compound & space group & theory & remark & result \\
\hline
Al₂GaIn₂As₅ & R3m, #160 & r²SCAN & - & directionally averaged hole effective mass (harmonic mean) 0.143 m₀ \\
CdMg₂S₂Se & Cmc2₁, #36 & SCAN & - & directionally averaged hole effective mass (harmonic mean) 0.687 m₀ \\
AgYCa₂Se₄ & P2/m, #10 & rev-vdW-DF2 & - & directionally averaged hole effective mass (harmonic mean) 0.527 m₀ \\
Hf3Zr2SSe9 & P3m1 & vdW-DF2 & - & directionally averaged hole effective mass (harmonic mean) 0.305 m₀ \\
Cd₄CsP₃ & P4/mmm, #123 & GGA-PBEsol & - & directionally averaged hole effective mass (harmonic mean) 0.197 m₀; GH 18.00 GPa; VRH-averaged elastic modulus E 45.79 GPa; elastic modulus C11 84.75 GPa; elastic modulus C12 18.39 GPa \\
CsClF6 & R-3 & GGA-PBEsol & doubtful & directionally averaged hole effective mass (harmonic mean) 4.214 m₀ \\
BeBaSbH & P3m1, #156 & GGA-PBEsol & - & directionally averaged hole effective mass (harmonic mean) 0.719 m₀; GH 39.33 GPa; VRH-averaged elastic modulus E 93.67 GPa; elastic modulus C11 115.7 GPa; elastic modulus C12 20.25 GPa \\
Na₂K₂GeO₄ & C2/m, #12 & SCAN & doubtful & directionally averaged hole effective mass (harmonic mean) 1.217 m₀ \\
Sn₂NaCsO₃ & C2, #5 & DFT-LDA & - & directionally averaged hole effective mass (harmonic mean) 0.725 m₀ \\
Zn₂PbSeTe₂ & Cm, #8 & GGA-PBEsol & - & directionally averaged hole effective mass (harmonic mean) 0.364 m₀ \\
Ti₂Hf₂N₄SO & Amm2, #38 & HISS+SOC & - & directionally averaged hole effective mass (harmonic mean) 0.596 m₀; highest Γ-point phonon frequency of the simulation cell 887.5 cm⁻¹ \\
Ti₂SrCa₂O₇ & I4/mmm, #139 & r2SCAN+D3(BJ) & - & directionally averaged hole effective mass (harmonic mean) 1.279 m₀ \\
MgNa₂I₄ & I4/mmm, #139 & LAK & - & directionally averaged hole effective mass (harmonic mean) 1.020 m₀ \\
Al₃InP₃Sb & R3m, #160 & GGA-PBEsol & - & directionally averaged hole effective mass (harmonic mean) 0.261 m₀; GH 36.62 GPa; VRH-averaged elastic modulus E 93.66 GPa; elastic modulus C11 125.7 GPa; elastic modulus C12 45.34 GPa \\
NaRhTe2 & P-3m1 & LAK & - & directionally averaged hole effective mass (harmonic mean) 0.615 m₀ \\
MgZn4Se5 & R3m & GGA-PBEsol & - & directionally averaged hole effective mass (harmonic mean) 0.273 m₀ \\